Calculated properties

InGaZnO$_{4}$ in a low-density amorphous state at 5.24 g/cm³, O atom (neighbours Zn at 1.92 Å (which has 3 O), Zn at 2.07 Å (5 O), In at 2.15 Å (5 O), In at 2.18 Å (4 O); 2.98 Å from the defect) at interstitial H (charge -1; as H on metal; nearest metals In at 1.7 Å, Ga at 3.1 Å, Ga at 3.5 Å, Zn at 3.7 Å and Ga at 3.7 Å) by r²SCAN (remark: not checked against measurements; a learned potential made the glass; usually not the lowest form at this charge; without the cell's charged background, about 0.2 eV higher per unit of positive charge; with the core hole its sign may differ) → initial-state O 1s core-level binding energy shift relative to the O average in the defect-free film 0.49 eV, initial-state O 1s core-level binding energy shift relative to the same atom in the defect-free structure -0.45 eV
tetragonal ZrO$_{2}$:Ge (P42/nmc, Ge at 6.25% of cations), stress-free, one quasi-random Zr30Ge2O64 cell by GGA-PBEsol (remark: the same calculation in r2SCAN+rVV10 missed its lab check) → total energy difference with respect to the polar Pca2_1 polymorph -15.5 meV per formula unit
monoclinic hafnium oxide (P2$_{1}$/c), substitutional N impurity at the O site, charge +2, spin 1/2, on the O site with 3 Hf at a mean 2.08 Å, about C1 symmetry, nucleus: Hf with 7 O at 2.05 to 2.27 Å, 3.1 Å from the atom with the most spin by HSE (remark: the isotropic part lacks core polarization) → isotropic hyperfine coupling constant of ¹⁷⁷Hf 16.9 MHz, dipolar ¹⁷⁷Hf hyperfine coupling constant T (A∥ = a$_{iso}$ + 2T) 1.55 MHz
Σ9(221) boundary between two fcc Ag grains tilted symmetrically about [1$\bar{1}$0] by r²SCAN (remark: this method missed its lab check) → γ$_{GB}$ 0.464 J/m^2, interface excess volume per area 0.30 Å
CH3CH adsorbed on Rh(111) by rev-vdW-DF2 (remark: this method missed its lab check; some starts fell apart, so it may be short-lived) → reaction energy of formation from gaseous CH$_{4}$ and gaseous H$_{2}$ 1.10 eV
CuAu-type LiBi by TASK (remark: not checked against measurements) → ballistic conductance per unit area across the (001) plane 0.397 ×10¹⁵ S/m², ballistic conductance per unit area across the (100) plane 0.771 ×10¹⁵ S/m², ballistic conductance per unit area across the (110) plane 0.871 ×10¹⁵ S/m², ballistic conductance per unit area across the (101) plane 0.701 ×10¹⁵ S/m², ballistic conductance per unit area across the (111) plane 0.832 ×10¹⁵ S/m², mean ballistic G/A, averaged over all planes 0.740 ×10¹⁵ S/m²
MoO2(NH2)Cl adsorbed on Mo/N-terminated β-Mo2N(001) by rev-vdW-DF2 → intra-adsorbate N–H bond length 1.02 Å, longest intra-adsorbate Mo-O bond length 1.86 Å
the aqueous cleavage of the Mo-O bond of MoO2(OH)-OMoO2OH (a cluster model of MoO3) by water, 3 further explicit waters, in pure water, hydrolysis by LC-ωPBE-D3(BJ)/SMD//B3LYP-D4 (remark: this method missed its lab check; rough, as its top isn't a saddle; the metal has fewer neighbors than in many solids, so may react far more easily than its film; the metal may hold too few waters; ωB97M-V's barriers on metals are below measured ones; forms with a further bridge, which can be much lower, were left out) → Gibbs free energy barrier at 25 °C (largest rise from the reactants or any preceding minimum) 21.6 kJ mol⁻¹, log10 of the Eyring rate constant per bond (s⁻¹) in pure water at 25 °C 9.0
two-quintuple-layer α-In$_{2}$Se$_{3}$ slab (tetrahedral sides adjoining the van der Waals gap) during interlayer slip from AcBbA-BcCaB to AcBbA-CaAbC, at -2% biaxial strain, sites lettered from the bottom, anions in capitals by r2SCAN+rVV10 (remark: not checked against measurements; a layer's own planes slip at some shifts, so it may keep its form only by symmetry) → lattice const. (fixed to the 1L value at this strain) 3.947 Å, change in the electrostatic potential rise from the vacuum below to the vacuum above 11.9 mV, switchable 2D sheet polarization (half the size of the change in dipole per area normal to the plane) 0.053 pC/m, E$_{b}$ 15.30 meV/Å^2, maximum interlayer shear stress 284 MPa
decomposition of adsorbed CC(O)O to adsorbed CO$_{2}$ and adsorbed atomic carbon on the Ru(10$\bar{1}$5) surface by harmonic transition-state theory on r2SCAN+rVV10//rev-vdW-DF2 (remark: the same calculation in rev-vdW-DF2 missed its lab check on barriers) → log10 k$_{f}$(200 °C) in s⁻¹ 2.2, log10 k$_{f}$(300 °C) in s⁻¹ 4.3, log10 k$_{f}$(400 °C) in s⁻¹ 5.7, log10 k$_{b}$ (s⁻¹ per site, unit coverages) at 300 °C 3.3
dissociative attachment process e + GaCl(PH$_{3}$) → Cl⁻ + Ga(PH$_{3}$) in the gas phase by r2SCAN-D4//ωB97X-D3(BJ) (remark: not checked against measurements) → 0 K thermochemical limit for the reaction 1.01 eV
AlCp adsorbed on Al-terminated Al3Ta(110) by optB88-vdW//rev-vdW-DF2 (remark: the same calculation in rev-vdW-DF2 missed its lab check) → formation energy (against AlCp(g)) -1.37 eV, formation energy w.r.t. Al(s) + CH$_{4}$(g) + H$_{2}$(g) 5.22 eV
wurtzite AlN with Yb on 8.33% of the cation sites, stress-free, one quasi-random Al44Yb4N48 cell by HSE (remark: not checked against measurements) → lattice constant a 3.162 Å, lattice constant c 5.008 Å
Si-centred dangling bond with O₂Si back-bonds near the interface of SiO$_{2}$ grown on Si(110), 1.4 Å into the amorphous SiO2 from interface 1, total charge 0, reaction: Si-H + H′2 → Si-H′ + HH′ by r2SCAN+rVV10 + transition-state theory with a kT/h prefactor (remark: one path at one site in one model; the same calculation in HSE06 missed its lab check) → log10 of the forward rate constant (s⁻¹) from the ZPE-corrected barrier at 125 °C -10.9, log10 of the forward rate constant (s⁻¹) from the ZPE-corrected barrier at 400 °C -0.9, log10 of the reverse-reaction rate per second with zero-point vibrational energy correction, 125 °C -17.2, log10 of the reverse-reaction rate per second with zero-point vibrational energy correction, 400 °C -4.7
interstitial F in non-crystalline In-Zn oxide of metal ratio In:Zn = 5:1, at a site where it rests at charge -1 as a fluoride ion, with F bonded to Zn at 2.01 Å, In at 2.14 Å, Fermi level at the conduction band minimum, against ½F2 by r²SCAN (remark: a learned potential made the glass; not checked against measurements; one site in one model) → E$_{form}$, charge state -1 -2.56 eV
gaseous C2F4, name: tetrafluoroethylene by binary-encounter-Bethe (BEB) theory on Hartree-Fock orbitals with an ωB97M-V threshold (remark: not checked against measurements) → electron energy at which the ionization cross section peaks 119 eV